Calculated properties

[DFT-r2SCAN] Tl₂WO₄ (#227): net magnetization = 0.00 μB/atom
[r2SCAN+U+rVV10] K₂Mn₅Cl₁₂ (#10) (remark: the magnetic order is undecided): net magnetization = 1.32 μB/atom
[r2SCAN+rVV10] Rb2WS4 (Ama2): net magnetization = 0.00 μB/atom
[r2SCAN+U] Fe₄F₁₃ (#166): net magnetization = 0.00 μB/atom
[r2SCAN+U] LiNiCrF6 (P42nm): net magnetization = 0.11 μB/atom
[r2SCAN+U] Bi₂MnFeO₆ (#7): net magnetization = 0.00 μB/atom
[DFT-r2SCAN] Mn₂RuAl₂ (#139): net magnetization = 0.00 μB/atom
[r2SCAN0] TlTaF₆ (#225): net magnetization = 0.00 μB/atom
[r2SCANh] La₃AcN₂Te₃ (#8): net magnetization = 0.00 μB/atom
[r2SCAN+rVV10] RbKCa2P2 (P4/nmm): net magnetization = 0.00 μB/atom
[DFT-r2SCAN] Mn₃Ir₃BeGe₂ (#189): net magnetization = 1.44 μB/atom
[DFT-r2SCAN] BaZnBiAs (#139): net magnetization = 0.00 μB/atom
[DFT-PBEsol] MnNb₂O₇ (#15): net magnetization = 0.00 μB/atom
[DFT-PBE] ScMn₆Ga₂Ge₄ (#191): net magnetization = 0.83 μB/atom
[DFT-HSE06] LiBaLaWO₆ (#1): net magnetization = 0.00 μB/atom
[DFT-r2SCAN] YIr₂P₂ (#5): net magnetization = 0.00 μB/atom
[DFT-r2SCAN] B2 BaS: net magnetization = 0.00 μB/atom
[r2SCAN+U] Cs₂CrMoCl₆ (#2): net magnetization = 0.00 μB/atom
[r2SCAN+rVV10] Na₂H₂S₃O₁₀F₂ (#13): net magnetization = 0.00 μB/atom
[r2SCAN+U] Na₂MgGaF₆ (#148): net magnetization = 0.00 μB/atom
[r2SCAN+U] AgCo(SO₄)₂ (#2): net magnetization = 0.00 μB/atom
[DFT-PBE] Cr₂PSe₃Br₃ (#9): net magnetization = 0.67 μB/atom
[DFT-r2SCAN] ThNiIn (#189): net magnetization = 0.00 μB/atom
[r2SCAN+U] KNiCoF₆ (#47): net magnetization = 0.00 μB/atom